First-principles data

crystal, symmetry, functional, remark, result
Ba2HgAsSb, "P21/m, No. 11", HSE06, -, hole conductivity effective mass (directional harmonic mean) 0.142 m_e; G_VRH 13.67 GPa; E_Hill 35.30 GPa; ν_VRH 0.291; longitudinal wave speed c_L in a polycrystal 2.782 km s⁻¹; S-wave velocity of the polycrystalline material 1.510 km s⁻¹
CsLi2TeI, I4mm, r2SCAN, -, hole conductivity effective mass (directional harmonic mean) 1.278 m_e
Rb2ZnGeTe4, "I-42m, No. 121", rSCAN, -, hole conductivity effective mass (directional harmonic mean) 0.682 m_e
RbCa2TaO5, "Immm, No. 71", optB88-vdW, doubtful, hole conductivity effective mass (directional harmonic mean) 2.005 m_e
Li2MgCdSb2, "P-4m2, No. 115", PBEsol, -, hole conductivity effective mass (directional harmonic mean) 0.165 m_e; G_VRH 25.43 GPa; E_Hill 63.27 GPa; second-order elastic constant C11 79.10 GPa; second-order elastic constant C12 17.70 GPa
Rb3TaTeSePo2, Cm, r2SCAN+D3(BJ)-ATM, -, hole conductivity effective mass (directional harmonic mean) 0.750 m_e; ω_max(Γ) of the simulation cell 282.0 cm⁻¹; mixing energy relative to Rb3TaSe2Po2 and Rb3TaTe2Po2 in the Fmm2 structure -2.585 meV per atom
B3PAsSb, "Imm2, No. 44", PBEsol, -, hole conductivity effective mass (directional harmonic mean) 0.239 m_e; G_VRH 117.0 GPa; E_Hill 272.3 GPa; ν_VRH 0.164; Vickers hardness (empirical model) 17.66 GPa
ZnAl4As4S, "R3m, No. 160", AM05, -, hole conductivity effective mass (directional harmonic mean) 0.297 m_e
strontium pyrophosphate, "C2/m, No. 12", r2SCAN, doubtful, hole conductivity effective mass (directional harmonic mean) 2.751 m_e
LiZnSbO4, "I-4, No. 82", PBEsol+U, doubtful, hole conductivity effective mass (directional harmonic mean) 4.621 m_e
LaBiO4, "C2/c, No. 15", PBEsol, doubtful, hole conductivity effective mass (directional harmonic mean) 2.220 m_e
CsRbH2Cl4, I422, PBEsol+D3, doubtful, hole conductivity effective mass (directional harmonic mean) 1.292 m_e
PbCd5Te6, R3, mBJ, -, hole conductivity effective mass (directional harmonic mean) 0.902 m_e
Mg4SnS5, Immm, optB88-vdW, -, hole conductivity effective mass (directional harmonic mean) 0.253 m_e
BeMg3S4, P-43m, BEEF-vdW, -, hole conductivity effective mass (directional harmonic mean) 0.760 m_e; G_VRH 26.77 GPa; E_Hill 70.17 GPa; second-order elastic constant C11 82.59 GPa; second-order elastic constant C12 51.31 GPa; second-order elastic constant C44 38.37 GPa
NaLuPo2, R-3m, TASK, -, hole conductivity effective mass (directional harmonic mean) 0.295 m_e
BeZn3S4, "P-43m, No. 215", AM05+U, -, hole conductivity effective mass (directional harmonic mean) 0.472 m_e
B4AsBi3, I-42m, r2SCAN, -, hole conductivity effective mass (directional harmonic mean) 0.142 m_e; ω_max(Γ) of the simulation cell 611.5 cm⁻¹
Cs3NbO2S2, "Imm2, No. 44", PBEsol+U, doubtful, hole conductivity effective mass (directional harmonic mean) 2.658 m_e
RuNO2F6, Cmmm, r2SCAN+D3(BJ), doubtful, hole conductivity effective mass (directional harmonic mean) 5.473 m_e
MgSc2SiO6, R-3, r2SCAN+D3(BJ), doubtful, hole conductivity effective mass (directional harmonic mean) 1.112 m_e
Cd2Zn4S2TeSe3, "C2, No. 5", PBEsol, -, hole conductivity effective mass (directional harmonic mean) 0.218 m_e; G_VRH 23.63 GPa; E_Hill 62.76 GPa; ν_VRH 0.328; longitudinal wave speed c_L in a polycrystal 4.179 km s⁻¹
Ba2AlGa3Te8, P-42m, HISS, doubtful, hole conductivity effective mass (directional harmonic mean) 0.324 m_e
Cd2Mg5Te7, "R3m, No. 160", r2SCAN, -, hole conductivity effective mass (directional harmonic mean) 0.464 m_e
Zn2Cd2SeTe3, "Amm2, No. 38", LDA, -, hole conductivity effective mass (directional harmonic mean) 0.144 m_e
LiTa2NbO8, C2, PBEsol, doubtful: the cell isn't fully relaxed, hole conductivity effective mass (directional harmonic mean) 1.846 m_e; G_VRH 62.26 GPa; E_Hill 157.2 GPa; ω_max(Γ) of the simulation cell 894.4 cm⁻¹; mixing energy relative to LiTa3O8 and LiNb3O8 in the C2/c structure -2.311 meV per atom; ν_VRH 0.263
thallium indium disulfide, "R3m, No. 160", r2SCAN, -, hole conductivity effective mass (directional harmonic mean) 0.346 m_e; G_VRH 24.49 GPa; E_Hill 63.50 GPa; second-order elastic constant C11 89.31 GPa; second-order elastic constant C12 39.32 GPa
Sr2BiSbO6, "C2/m, No. 12", r2SCAN, -, hole conductivity effective mass (directional harmonic mean) 1.006 m_e; ω_max(Γ) of the simulation cell 682.8 cm⁻¹
BaSiSe3, "C2/m, No. 12", r2SCAN, doubtful, hole conductivity effective mass (directional harmonic mean) 1.116 m_e
Cs2PbZn2O4, "C2/m, No. 12", TASK, -, hole conductivity effective mass (directional harmonic mean) 2.518 m_e
rubidium aluminate, "I-42d, No. 122", SCAN, -, hole conductivity effective mass (directional harmonic mean) 1.839 m_e
Hf3Zr2S6Se4, "P3m1, No. 156", r2SCAN+rVV10, -, hole conductivity effective mass (directional harmonic mean) 0.284 m_e